ReSSe (#156)
functional: r2SCAN
remark: doubtful: it includes the strain energy of another functional's geometry
formation enthalpy: -0.24 eV per atom

Zn2SnTe2Se2 (P2)
functional: AM05
formation enthalpy: -0.31 eV per atom

K2Li2HfTe4 (#21)
functional: optB88-vdW
formation enthalpy: -1.05 eV per atom

AgScS2 (I-42d)
functional: r2SCAN
formation enthalpy: -1.32 eV per atom

ordered Rb0.5K0.5Br (#225)
functional: PET-OMat-S+D3(BJ) (machine-learned potential)
formation enthalpy: -1.97 eV per atom

InGa2Sb3 (C2221)
functional: r2SCAN
formation enthalpy: -0.23 eV per atom

BaAg2GaS4 (#121)
functional: MACE-MPA-0 (machine-learned potential)
formation enthalpy: -0.81 eV per atom

Y2ScIn3Se6 (#12)
functional: MACE-MPA-0 (machine-learned potential)
formation enthalpy: -1.28 eV per atom

ScYO2 (#166)
functional: RPA@r2SCAN
remark: doubtful: it includes the strain energy of another functional's geometry
formation enthalpy: -3.05 eV per atom

TiMoN (#74)
functional: SevenNet-l3i5 (machine-learned potential)
remark: doubtful: it relaxed to a cell whose proportions differ from the given one's by over 8%
formation enthalpy: -0.91 eV per atom

ordered Zn0.5Hg0.5GeO3 (#146)
functional: PBEsol
formation enthalpy: -1.30 eV per atom

Mo2Ge (#164)
functional: HSE06
formation enthalpy: 0.15 eV per atom

Cu2CdSnSTe3 (Cm)
functional: r2SCAN+SOC
remark: doubtful: it includes the strain energy of another functional's geometry
formation enthalpy: -0.32 eV per atom

AcAg2BS4 (#23)
functional: rSCAN
remark: doubtful: it includes the strain energy of another functional's geometry
formation enthalpy: -1.03 eV per atom

ordered Ga0.5Al1.5NBi (#35)
functional: r2SCAN+D3(BJ)+SOC
formation enthalpy: -0.29 eV per atom

Lu2ZrO5 (#15)
functional: r2SCAN+rVV10
formation enthalpy: -3.82 eV per atom

NaLiCoSnO4 (P2/m)
functional: HSE06
formation enthalpy: -1.71 eV per atom

ordered Ga2Si0.5Ge0.5Te (#82)
functional: PBEsol
formation enthalpy: -0.14 eV per atom

In4N3Sb (#25)
functional: PET-MAD-S 1.6 (machine-learned potential)
formation enthalpy: 0.06 eV per atom

ScCuOS (P4/nmm)
functional: PBEsol
formation enthalpy: -1.97 eV per atom

Si2Ge3C (#8)
functional: PBEsol
formation enthalpy: 0.20 eV per atom

Mg2CdZn2Se5 (Imm2)
functional: r2SCAN
formation enthalpy: -1.06 eV per atom

AlIn3N4 (P-43m)
functional: MACE-MPA-0 (machine-learned potential)
formation enthalpy: -0.30 eV per atom

ordered GaAs0.25P0.5Sb0.25 (#82)
functional: r2SCAN
formation enthalpy: -0.40 eV per atom

MgYZnGe2 (P3m1)
functional: LDA
formation enthalpy: -0.42 eV per atom

LiTa2NbO8 (Cm)
functional: PBEsol
formation enthalpy: -2.72 eV per atom

Ba2SiS2Se2 (#11)
functional: PET-OMat-S (machine-learned potential)
formation enthalpy: -1.56 eV per atom

ordered ZnSiP1.5As0.5 (#5)
functional: HSE06
formation enthalpy: -0.36 eV per atom

Cd2MnS3 (#186)
functional: HSE06
remark: not the ground state
formation enthalpy: -0.91 eV per atom

Sc2TiSiC (#123)
functional: r2SCAN
formation enthalpy: -0.74 eV per atom

Cu2AsTe (#187)
functional: SCAN
formation enthalpy: 0.04 eV per atom

ZrIr7 (#225)
functional: HSE06
remark: doubtful: it includes the strain energy of another functional's geometry
formation enthalpy: -0.40 eV per atom